{"compound": "reaction AlH(N(CH3)3)* → Al(N(CH3)3)* + H* on Al-terminated θ-CuAl2(001)", "method": "harmonic transition-state theory on rev-vdW-DF2", "remark": "this method missed its lab check on barriers; the surface itself rearranges", "log10 of the forward rate constant in s⁻¹ at 200 °C": 9.0, "log10 of the forward rate constant in s⁻¹ at 300 °C": 9.6, "log10 of the forward rate constant in s⁻¹ at 400 °C": 10.1, "log10 k_b (s⁻¹ per site, unit coverages) at 300 °C": 10.5}